Computed values

With r2SCAN-L, we obtain for InSnI3 [C2/m, monoclinic] a calculated smallest valence-to-conduction band gap at the same k-point of 1.805 eV.
Calculations on a neutral Hg vacancy in HgAl2Po4 [I-4] (35-atom cell) with HSE06 yield a calculated largest eigenvalue gap in the neighborhood of the Fermi level of 0.866 eV.
Calculations on the (11-20) surface of RbZnP [P6_3/mmc, hexagonal] (6.1 Å thin film) with r2SCAN yield a conduction band minimum below the vacuum level of 2.4 eV.
Calculations on a 2D sheet of Sb2SSe2 [R-3m, rhombohedral] (1L) with TASK yield an ionization potential of 5.5 eV.
Calculations on Al substituting for Co in FeCo2InN [P2/m] (1 in 12) with MACE-MPA-0 (machine-learned potential) yield a substitution energy E_sub of -0.1 eV.
With PBEsol, we obtain for Cd substituting for Ga in CoGaB2O6 [R-3] (1 in 4) an a-axis lattice constant of 4.551 Å, a unit cell dimension c of 14.15 Å, a mean dopant–neighbour distance over the 6 closest atoms of 2.191 Å and a change in average atomic volume of 3.477 %.
With SevenNet-l3i5 (machine-learned potential), we obtain for the (010) surface of Zr2NiS4 [Cm, monoclinic] (5.5 Å thin film) a surface formation energy of 0.8 J/m^2.
Calculations on PbCdSn2Se4 [Pmmm, orthorhombic] with HSE06 (remark: doubtful: it includes the strain energy of another functional's geometry) yield an enthalpy of formation of -0.5 eV atom⁻¹.
With HSE06, we obtain for a neutral In vacancy (site 4 of 6) in In3N2As [Cm] (36-atom cell, from the pure elements) (remark: doubtful: it includes the strain energy of another functional's geometry) a defect formation enthalpy ΔHf of 5.4 eV.
With vdW-DF-C09, we obtain for W4Mo5 [I4/mmm] an electronic density of states near the Fermi level (within about 0.2 eV) of 0.549 states/eV per atom.
Calculations on titanium-site tin (SnTi) (site 2 of 2) in Ti4MnSe8 [R-3m, rhombohedral] (1/16 substitution) with r2SCAN yield an a-axis lattice constant of 7.245 Å, a unit cell dimension c of 19.18 Å, a mean dopant–neighbour distance over the 6 closest atoms of 2.703 Å and a change in average atomic volume of 1.722 %.
Calculations on Sc6CuTeSe [P-6, hexagonal] with HSE06 yield an electronic density of states near the Fermi level (within about 0.4 eV) of 0.707 states/eV per atom, a GH of 50.49 GPa, an isotropic Young's modulus in the Voigt–Reuss–Hill (VRH) scheme of 124.3 GPa, a highest Γ-point phonon frequency of the simulation cell of 247.3 cm-1, a ν_VRH of 0.231 and a longitudinal sound speed in the polycrystalline material of 5.514 km s⁻¹.